DFT results

Compound & Symmetry & System & Method & Result \\
\hline
Cs2PdS2 & Immm & - & HSE06 & calculated electronic band gap 2.23 eV \\
monoclinic Y$_{2}$O$_{3}$ & - & uniaxial [100] strain of +2.25%, laterally clamped & HSE06 & lowest optical phonon frequency at Γ (imaginary shown as negative) 90.28 1/cm \\
BaHfV$_{2}$O$_{8}$ & P$\bar{3}$m1 & +2% (10$\bar{1}$0) biaxial strain, out-of-plane dimension fixed & PBEsol & calculated electronic band gap 3.08 eV \\
W4PdSi5 & P4/mmm & - & PBEsol & lowest optical phonon frequency at Γ (imaginary shown as negative) 34.20 1/cm \\